Simulation summary

Crystal; Space group; Method; Remark; Bulk modulus B [GPa]
MoScMgO4; Imma; PET-OMat-S (machine-learned potential); doubtful: it relaxed to a cell whose proportions differ from the given one's by over 8%; 141
BiSc2O; P4/nmm; PBEsol; -; 96
ZnCd3S2Te2; P3m1; Stillinger-Weber (force field); -; 54
Cd4ZnS4Te; I-4m2; PBEsol; -; 59
HfCoPt2; I4/mmm; PBEsol; -; 233
Sc6O5; C2/m; r²SCAN; -; 166
Bi4Sb2Se9; P-1; PET-OMat-S+D3(BJ) (machine-learned potential); -; 36
CsLiTlBi; R3m; PET-MAD-S 1.6 (machine-learned potential); -; 18
Ru2ZrGe2; I4/mmm; r²SCAN; -; 182
Ru5Pt3Al8; Pm-3m; PBEsol; -; 220
Co4Fe3Cr; Fmm2; MEAM (force field); -; 211
Y3RhAlIn2Ge2; Ama2; PET-OMAD-S (machine-learned potential); -; 84